Calculated properties

According to r2SCAN+rVV10, Ge5SeS4 (space group C2/m) has a shear modulus of 52 GPa and a Young's modulus of 123 GPa.

At the r2SCAN meta-GGA level, BiSc2Te (space group P63/mmc) shows a shear modulus of 38 GPa and a Young's modulus of 96 GPa.

According to r2SCAN+rVV10, alpha-Sr3(PO4)2 (space group R-3m) has a shear modulus of 54 GPa and a Young's modulus of 138 GPa.

At the r2SCAN+rVV10 level, CdCu2SSe3Si (space group Pmn21) shows a shear modulus of 26 GPa and a Young's modulus of 70 GPa.

At the r2SCAN+rVV10 level, Au3FeIn20Se32 (space group C2) shows a shear modulus of 15 GPa and a Young's modulus of 39 GPa.

At the r2SCAN meta-GGA level, CaCu2Ga2 (space group P4/nmm) shows a shear modulus of 27 GPa and a Young's modulus of 72 GPa.

At the r2SCAN meta-GGA level, Gd3WO6(BO3) (space group P63) shows a shear modulus of 63 GPa and a Young's modulus of 162 GPa.

According to r2SCAN+rVV10, BeP2Zr3 (space group Pnma) has a shear modulus of 102 GPa and a Young's modulus of 252 GPa.

At the r2SCAN meta-GGA level, TlF3 (space group Pnma) shows a shear modulus of 35 GPa and a Young's modulus of 90 GPa.

At the r2SCAN meta-GGA level, Ag4Cd8Pb (space group I4/mmm) shows a shear modulus of 22 GPa and a Young's modulus of 59 GPa.

At the r2SCAN meta-GGA level, Br5InSn2 (space group I4/mcm) shows a shear modulus of 7 GPa and a Young's modulus of 19 GPa.

According to r2SCAN+rVV10, Bi2OY2 (space group C2/m) has a shear modulus of 31 GPa and a Young's modulus of 78 GPa.